First-principles data

## cyclo[CH(O)CHCHCHCHCH] adsorbed on Ru(10-11)
rev-vdW-DF2 results
net Bader charge of the adsorbate: -0.91 e
work function change upon adsorption at one adsorbate per 0.93 nm²: -0.93 eV
highest harmonic vibrational frequency of the adsorbate: 3072 cm-1